With HSE06, we obtain for monoclinic CsHSeO4 (space group P21/c, monoclinic) a calculated band gap E_g of 6.0 eV.